First-principles data

PBE0-D3(BJ)/SMD//B3LYP-D4 gives the aqueous oxidation of the Si-Sb bond of SiH2(OH)-SbH2 (a cluster model of antimony-doped silicon) by HO2⁻ (3 further explicit waters, etchant at 1 mol/L, multistep oxidation) (remark: this method missed its lab check; the change with temperature is unreliable) a decadic logarithm of the Eyring–Polanyi rate per bond in s⁻¹ at 80 °C with etchant at 1 mol dm⁻³ of 6.8.
ωB97M-V/C-PCM//B3LYP-D4 gives the cleavage of the Hf–O bond by aqueous Cl⁻ in the Hf(OH)3-OHf(OH)3 cluster model of HfO2 (3 added explicit waters, c(etchant) = 1 mol/L, via initial addition of the new group to the metal) (remark: this method missed its lab check; the change with temperature is unreliable; the metal has fewer neighbors than in many solids, so may react far more easily than its film; the metal may hold too few waters; ωB97M-V's barriers on metals are below measured ones; forms with a further bridge, which can be much lower, were left out) a decadic logarithm of the Eyring–Polanyi rate per bond in s⁻¹ at 80 °C with etchant at 1 mol dm⁻³ of 2.0.